r2SCAN+rVV10 gives perovskite-type LuRh3B (remark: the magnetic order is undecided) a magnetic moment per atom of 0.08 μB/atom. r2SCAN gives Rb2Pt(CN)4 in Imma an optical dielectric constant calculated with r2SCAN of 2.69. Measurements on CoSn (P6/mmm) find a formation enthalpy of -7 kcal/mol, or -0.15 eV/atom (298 K). r2SCAN gives CoSn in #194 an E_form of 0.09 eV atom⁻¹. r2SCAN gives CdGaPS in #160 a bulk modulus B of 70 GPa. r2SCAN gives CdRh2O4 in Fd-3m a bulk modulus B of 189 GPa. r2SCAN gives Zr5AlPb3 in P63/mcm an atomic volume of 22.3 A^3/atom. derived from HSE06, and from the study of doping limits (r2SCAN, against HSE06's band edges) predicts that Mg2ZnO3 in #36 has an energy difference between the n-type and p-type doping limits of 4.89 eV. r2SCAN predicts that the (031) facet of Pd5Al2Si in #55 has a surface energy of 1.56 J m⁻². r2SCAN predicts that the (210) surface of antiperovskite Sr3PbO in Pm-3m has a surface energy of 0.84 J m⁻². r2SCAN gives Mg2Sc3TiS8 in #166 (remark: the magnetic order is undecided) a magnetic moment per atom of 0.07 μB/atom. r2SCAN+rVV10 gives Sr2GaSbO6 in #12 an energy separation to the next conduction band at the CBM of 4.03 eV, a smallest energy separation to the next band among states near the valence band maximum of 0.04 eV, a hole effective mass in the lightest direction of 1.07 m_e, a hole effective mass in the heaviest direction of 4.26 m_e, an abs(E_v↑ − E_v↓) of 0.00 eV and a separation ΔE between the top valence band and the next lower band at the hole band edge of 0.12 eV. the RPA on formation and cohesion (on r2SCAN's orbitals) gives Ti2InN MAX phase (remark: from hcp Ti and fcc In) an E_f (RPA) of -1.09 eV atom⁻¹. r2SCAN+rVV10 gives Nd7DySe8 in #225 (remark: 4f moments left out) a magnetic moment per atom of 0.00 μB/atom. r2SCAN+U+rVV10 predicts that Rb2NiO2 in I4/mmm has a magnetic moment per atom of 0.00 μB/atom. HSEsol predicts that Ge26SiTe27 in #225 (ISPIN = 1) has an atomic volume of 25.9 A^3/atom. r2SCAN gives the (311) facet of Ti2Rh6B in #225 a surface energy of 2.54 J m⁻². HSE06 predicts that SrGaAlTe4 in #23 has a calculated band gap of 1.46 eV. r2SCAN+rVV10 gives body-centered cubic Sr a magnetic moment per atom of 0.00 μB/atom. r2SCAN predicts that Sr8Cr7TeO32 in P1 has an atomic volume of 14.5 A^3/atom. r2SCAN predicts that Ti3MoIr2 in #65 has a bulk modulus B of 228 GPa. r2SCAN predicts that Mg8AlSb7F40 in #1 has an atomic volume of 13.4 A^3/atom. HSE06 predicts that Cu2AlBS4 in #82 has a calculated minimum direct energy gap of 3.02 eV, a volumetric mass density of 3.72 g/cc and an E_hull (compound itself excluded from the hull) of 12 meV atom⁻¹. r2SCAN predicts that Ba3Ir2O7 in #139 has a bulk modulus B of 140 GPa. r2SCAN predicts that the (10-10) facet of MgSnO3 in #155 has a surface energy of 1.66 J m⁻². r2SCAN+rVV10 predicts that Ba2P2S5 in #29 has a shear modulus μ of 16 GPa and an elastic modulus (E) of 41 GPa. Experiment gives PdS (P42/m) a band gap of 1.6 eV (approximate, n-type). HSE06 predicts that vysotskite (PdS) in P42/m has a calculated band gap of 0.85 eV. r2SCAN predicts that the (101) facet of Ga16Ge8OS7 in #82 (remark: may be polar) has a surface energy of 0.70 J m⁻². Measurements on CoSbTe (marcasite type, Pnnm) find a density of 8.11 g/cm³ (298 K, X-ray density). r2SCAN+rVV10 predicts that CoSbTe in #10 has a volumetric mass density of 8.25 g/cc, an E_hull (compound itself excluded from the hull) of 41 meV atom⁻¹, a cohesive energy (E_coh) of 3.59 eV atom⁻¹ and a N(E_F) of 0.22 per eV per atom. HSEsol predicts that Hf15VO32 in #8 has an atomic volume of 9.6 A^3/atom. the RPA on formation and cohesion (on r2SCAN's orbitals) gives SmPd2Al3 in #191 an E_f (RPA) of -0.88 eV atom⁻¹. r2SCAN gives YMnSi in #62 a largest atomic magnetic moment of 3.66 μ_B, a spontaneous magnetization of 0.00 T, an unsigned degree of spin polarisation at E_F of 0.00 % and a FM stabilisation energy against the most favourable competing order of -116 meV per magnetic atom. r2SCAN predicts that PtIn in #12 has a shear modulus μ of 49 GPa and an elastic modulus (E) of 131 GPa.